DFT results

According to rev-vdW-DF2, the band of the bend of OH bonded to Si (mixed with the motion of the slab's own bonds; the 3rd highest in wavenumber of 3 such; one mode per cell) at the reacting site before the step O-H* + SiMe3(NMe2) → O-SiMe2(NMe2)* + CH4 on a-SiO2 with 4.1 surface OH sites per nm² (lateral cell size 1.5 nm²) (remark: not checked against measurements; one small patch, and a learned potential made the glass; less sure, as it couples to atoms that were held) has an infrared intensity (per cell, field normal to the surface) of 15 km/mol.